Computed values

Within DFT-PBEsol, orthorhombic La₃As₂Se in No. 71 is found to have a volume of 28.1 Å³/atom.
TiAuAg2 in I4/mmm (on the lattice of ScAuAg2) was studied in DFT (LDA), where its net magnetic moment equals 0.16 μB/atom.
BiSbAs2 in R3m (-0.5% uniaxial strain along [1-100]) was studied in rVV10, where its lowest optical phonon at the zone centre (negative if imaginary) equals 37.53 cm⁻¹.
Within HSE06+D3, rhombohedral TiSHBr in No. 160 is found to have a volume of 15.6 Å³/atom.